First-principles data

MgZn3Se4 (space group Pm-3m); optB88-vdW (remark: doubtful); electronic DOS in a window of about ±0.4 eV centered on the Fermi energy 0.196 states/eV per atom
lacunar spinel Nb<sub>4</sub>GaSe<sub>8</sub>; GFN1-xTB (tight binding); electronic DOS in a window of about ±0.4 eV centered on the Fermi energy 0.953 states/eV per atom
monoclinic Pt<sub>3</sub>TeSe<sub>5</sub> (space group Cm); PBE+D3(BJ) (remark: doubtful); electronic DOS in a window of about ±0.4 eV centered on the Fermi energy 0.293 states/eV per atom
Nb2Se3Te (space group P3m1), neutral Se vacancy (site 1 of 3), under +1% of biaxial strain in the (0001) plane, 24-atom cell; LDA (remark: doubtful); electronic DOS in a window of about ±0.4 eV centered on the Fermi energy 0.579 states/eV per atom
tetragonal CuO (cupric oxide) (space group P4<sub>2</sub>/mmc), neutral Cu vacancy defect, 32-atom supercell; PBEsol; electronic DOS in a window of about ±0.4 eV centered on the Fermi energy 0.532 states/eV per atom
WC-type molybdenum monocarbide, neutral C vacancy defect, 36-atom supercell; PBE; electronic DOS in a window of about ±0.4 eV centered on the Fermi energy 0.278 states/eV per atom
trigonal Ti<sub>2</sub>SSe<sub>2</sub>Te (space group P-3m1); LDA; electronic DOS in a window of about ±0.4 eV centered on the Fermi energy 0.631 states/eV per atom
tetragonal NiPd<sub>2</sub>IrGe<sub>2</sub> (space group P4/nmm); r2SCAN+SOC; electronic DOS in a window of about ±0.4 eV centered on the Fermi energy 0.407 states/eV per atom